Simulation summary

Formula; System; Theory; Remark; Result
monoclinic HfO2; point defect Rh_i, net spin 1 μB at charge +2 and 0 μB at charge +1; HISS; this method missed its lab check; "transition level above valence band (+2/+1) 2.85 eV; transition level below conduction band (+2/+1) 3.73 eV"
free-standing h-BN monolayer with one B vacancy and one P atom on its surface; where it lands; r²SCAN+rVV10; -; "harmonic wavenumber of the guest with the sheet held still (highest mode) 522 cm-1; harmonic wavenumber of the guest with the sheet held still (2nd highest mode) 522 cm-1; harmonic wavenumber of the guest with the sheet held still (3rd highest mode) 504 cm-1"
a-In–Ga–Zn–O with cation ratio In:Ga:Zn = 1:3:2; "Zn atom (bonded to 4 O; 3.37 Å from the defect) at an O vacancy holding one H (charge +1; as H on metal; the missing O was bonded to 1 In and 2 Ga; nearest metals Ga at 1.8 Å, In at 2.1 Å, Ga at 2.8 Å, Ga at 3.2 Å and Ga at 3.2 Å)"; LAK on r²SCAN geometries; "such values missed their lab check; a learned potential made the glass"; quadrupole coupling C_Q of ⁶⁷Zn 21.3 MHz
amorphous SiO2 with 4.1 OH per nm²; etch step (*O)3SiF + HF(g) + iPrOH(g) → (*O)2SiF2 + *OH + CH3(CH(CH3)(OH))(g) (HF breaking the Si-O back bond, with iPrOH as the proton's relay), at the Si that starts bonded to F at 1.58, O at 1.60, O at 1.61 and O at 1.63 Å, whose 1.61 Å bond breaks, 1.45 nm² cell; HSE06-D3(BJ)//r²SCAN+rVV10 with a CCSD(T) cluster correction; "r2SCAN+rVV10 missed its lab check on barriers; one patch of a glass that a learned potential made; one site of one small amorphous model; the reference surface relaxed to a lower form; the surface is metastable, as it has a lower form"; "activation barrier (from the adsorbed state) 0.99 eV; transition-state energy (relative to the separated reactants) -0.18 eV; reverse barrier (from the adsorbed products) 1.80 eV"
Ni(dmap) adsorbed on Ni/Si-terminated NiSi(111); dmap: 1-dimethylamino-2-propoxide; RPBE//rev-vdW-DF2; the same calculation in rev-vdW-DF2 missed its lab check; formation energy (against Ni(s), CH4(g), H2O(g), NH3(g) and H2(g)) 3.90 eV
SiH2Cl(ads) on Mo(321); -; r²SCAN+rVV10//rev-vdW-DF2; "the same calculation in rev-vdW-DF2 missed its lab check; some starts fell apart, so it may be short-lived"; formation energy (against SiH4(g), HCl(g) and H2(g)) -3.81 eV
the gas-phase ion-pair formation e⁻ + Sn(SiH3) → Sn⁺ + SiH3⁻ + e⁻; -; CCSD(T)//ωB97X-D3(BJ); not checked against measurements; thermochemical threshold energy at 0 K 7.87 eV
tetragonal polymorph of ZrO2 (P42/nmc) with 12.5% of its cations replaced by Ge so that one cation plane normal to the polar phase's a axis is filled before the adjacent one is started; stress-free, Zr28Ge4O64 cell; r²SCAN; the same calculation in r2SCAN+rVV10 missed its lab check; energy relative to the polar Pca21 phase 11.1 meV per formula unit